First-principles data

(100)-oriented orthorhombic K2 Pd1 S2 surface (Immm, #71), 10.8 Å film by PBEsol => E_surf 0.89 J m-2